{"formula": "Ru4SrCsAs4", "sg": "P4/mmm, No. 123", "xc": "r2SCAN+rVV10", "mass per unit volume [g/cm3]": 7.07, "ΔE vs. competing phases [meV per atom]": -7, "cohesive energy per atom [eV per atom]": 4.80, "electronic density of states at the Fermi level N(EF) [per eV per atom]": 0.38}
{"formula": "NiZrEr", "sg": "Pnma, No. 62", "xc": "BEEF-vdW", "mass per unit volume [g/cm3]": 8.38, "electronic density of states at the Fermi level N(EF) [per eV per atom]": 0.91}
{"formula": "PbBa3O", "sg": "Imma, No. 74", "xc": "r2SCAN", "mass per unit volume [g/cm3]": 6.37, "ΔE vs. competing phases [meV per atom]": -55, "cohesive energy per atom [eV per atom]": 3.95, "electronic density of states at the Fermi level N(EF) [per eV per atom]": 0.02}
{"formula": "TaSnO4", "sg": "C2/c, No. 15", "xc": "r2SCAN", "mass per unit volume [g/cm3]": 7.87, "cohesive energy per atom [eV per atom]": 6.29}
{"formula": "SnRa3Si3Se", "sg": "C2/m, No. 12", "xc": "r2SCAN+rVV10", "mass per unit volume [g/cm3]": 5.87, "ΔE vs. competing phases [meV per atom]": 13, "cohesive energy per atom [eV per atom]": 4.09}
{"formula": "RbSbOF4", "sg": "P21/m, No. 11", "xc": "r2SCAN+rVV10", "mass per unit volume [g/cm3]": 4.60, "ΔE vs. competing phases [meV per atom]": -27, "cohesive energy per atom [eV per atom]": 4.07}
{"formula": "Co3Si7", "sg": "Im-3m, No. 229", "xc": "r2SCAN", "mass per unit volume [g/cm3]": 5.01, "ΔE vs. competing phases [meV per atom]": 125, "cohesive energy per atom [eV per atom]": 4.92}
{"formula": "NaTeOF5", "sg": "P-1, No. 2", "xc": "r2SCAN+rVV10", "mass per unit volume [g/cm3]": 3.87, "ΔE vs. competing phases [meV per atom]": 16, "cohesive energy per atom [eV per atom]": 3.59}
{"formula": "Mg6BiLaO9", "sg": "P-1, No. 2", "xc": "r2SCAN", "mass per unit volume [g/cm3]": 5.29, "ΔE vs. competing phases [meV per atom]": 80, "cohesive energy per atom [eV per atom]": 5.24}
{"formula": "Sn7Mn2Cd7Ag16Te24S6I2", "sg": "Cm, No. 8", "xc": "r2SCAN+rVV10", "mass per unit volume [g/cm3]": 5.79, "ΔE vs. competing phases [meV per atom]": 67, "cohesive energy per atom [eV per atom]": 2.97}
{"formula": "Ti2ZrScN4", "sg": "R-3m, No. 166", "xc": "r2SCAN", "mass per unit volume [g/cm3]": 5.67, "ΔE vs. competing phases [meV per atom]": 49, "cohesive energy per atom [eV per atom]": 6.76, "electronic density of states at the Fermi level N(EF) [per eV per atom]": 0.35}
{"formula": "MgB2F8", "sg": "C2/m, No. 12", "xc": "r2SCAN+rVV10", "mass per unit volume [g/cm3]": 2.76, "ΔE vs. competing phases [meV per atom]": -40, "cohesive energy per atom [eV per atom]": 5.24}
{"formula": "PdY2", "sg": "I4/mmm, No. 139", "xc": "r2SCAN", "mass per unit volume [g/cm3]": 6.23, "ΔE vs. competing phases [meV per atom]": 66, "cohesive energy per atom [eV per atom]": 4.67, "electronic density of states at the Fermi level N(EF) [per eV per atom]": 0.65}
{"formula": "TaIrAuAl", "sg": "P4/nmm", "xc": "r2SCAN", "mass per unit volume [g/cm3]": 15.58, "ΔE vs. competing phases [meV per atom]": 117, "cohesive energy per atom [eV per atom]": 6.02, "electronic density of states at the Fermi level N(EF) [per eV per atom]": 0.40}
{"formula": "BaFeO3", "sg": "I4/mmm", "xc": "HSE06", "mass per unit volume [g/cm3]": 6.39, "ΔE vs. competing phases [meV per atom]": 101, "measured": "BaFeO3 (perovskite type): density 6.303 g/cm³ (X-ray cell volume)"}
{"formula": "W4BaK3O12", "sg": "Im-3m, No. 229", "xc": "r2SCAN", "mass per unit volume [g/cm3]": 7.93, "cohesive energy per atom [eV per atom]": 5.93, "electronic density of states at the Fermi level N(EF) [per eV per atom]": 0.242}
{"formula": "HgCd2O2(OH)Cl", "sg": "C2/m", "xc": "r2SCAN+rVV10", "mass per unit volume [g/cm3]": 6.88, "ΔE vs. competing phases [meV per atom]": 46, "cohesive energy per atom [eV per atom]": 3.02}
{"formula": "Ga2Ta3N", "sg": "P4132, No. 213", "xc": "r2SCAN", "mass per unit volume [g/cm3]": 13.60, "ΔE vs. competing phases [meV per atom]": 52, "cohesive energy per atom [eV per atom]": 6.34, "electronic density of states at the Fermi level N(EF) [per eV per atom]": 0.26}
{"formula": "Ti17GaO36", "sg": "Cmmm, No. 65", "xc": "r2SCAN", "mass per unit volume [g/cm3]": 4.32, "ΔE vs. competing phases [meV per atom]": 35}
{"formula": "Hf3Sb2", "sg": "I4/mmm", "xc": "r2SCAN", "mass per unit volume [g/cm3]": 11.28, "ΔE vs. competing phases [meV per atom]": 163, "cohesive energy per atom [eV per atom]": 5.24, "electronic density of states at the Fermi level N(EF) [per eV per atom]": 0.42}
{"formula": "Ti3Sb", "sg": "Pm-3n, No. 223", "xc": "r2SCAN", "mass per unit volume [g/cm3]": 6.17, "ΔE vs. competing phases [meV per atom]": -31, "cohesive energy per atom [eV per atom]": 4.59, "electronic density of states at the Fermi level N(EF) [per eV per atom]": 0.64}
{"formula": "RhPd4In4Ga", "sg": "R3m", "xc": "HSE06+D3", "mass per unit volume [g/cm3]": 11.05, "ΔE vs. competing phases [meV per atom]": 78}
{"formula": "SiBCP", "sg": "P3m1, No. 156", "xc": "r2SCAN", "mass per unit volume [g/cm3]": 3.02, "ΔE vs. competing phases [meV per atom]": 136, "cohesive energy per atom [eV per atom]": 5.72}
{"formula": "IrCoGe", "sg": "Pnma, No. 62", "xc": "r2SCAN", "mass per unit volume [g/cm3]": 13.64, "ΔE vs. competing phases [meV per atom]": 119, "cohesive energy per atom [eV per atom]": 5.35, "electronic density of states at the Fermi level N(EF) [per eV per atom]": 0.49}